Simulation summary

compound & symmetry & system & functional & remark & result & experiment \\
\hline
Ti$_3$Si$_3$CN$_5$ & #156 & - & TASK & - & density of states within about 0.4 eV of the Fermi level 0.239 states/eV per atom & - \\
InHg$_2$CsTe$_4$ & #23 & - & PBEsol+D3(BJ) & doubtful: it relaxed to a cell whose proportions differ from the given one's by over 8% & hole mass (harmonic mean over directions) 0.645 m_e & - \\
VTa3C3Si & R3m & - & HSE06 & doubtful: it includes the strain energy of another functional's geometry & energy of formation -0.54 eV per atom & - \\
C$_{10}$H$_7$Sb$_3$ & #2 & - & LDA & doubtful & hole mass (harmonic mean over directions) 1.584 m_e & - \\
Ni$_3$PtS$_6$ & #148 & R-3 order with 50% unlike pairs & HSE03 & - & density of states within about 0.4 eV of the Fermi level 0.450 states/eV per atom & - \\
Cd2HgS2Te & Cm & - & HSE06 & - & shortest distance from Hg to its first shell of neighbours 2.582 Å; longest distance from Hg to its first shell of neighbours 2.804 Å & - \\
GeScGaTe$_4$ & - & isolated sheet & PET-OMAD-S (machine-learned potential) & - & energy of formation -0.49 eV per atom & - \\
Fe3Si & Fm-3m & spins alternating (110) planes & PBEsol & - & calculated band gap 0.00 eV & Fe3Si (Fm-3m): band gap 0 eV (metallic, no gap) \\
Pt$_8$Co$_2$MnFe & #162 & - & HSE06 & - & net moment 1.22 μB per atom & - \\
GeTiSe$_3$ & #148 & - & MS0 & doubtful & largest spin moment on one atom 0.822 μB & - \\
ordered Hg$_{0.5}$Cd$_{0.5}$Se$_{0.5}$Te$_{0.5}$ & #115 & - & HSE06 & - & calculated smallest direct gap 0.528 eV & - \\
ordered Ba$_{0.5}$Sr$_{0.5}$O & #187 & +1% uniaxial strain along [11-20] & PBEsol & - & static permittivity 18.9 & - \\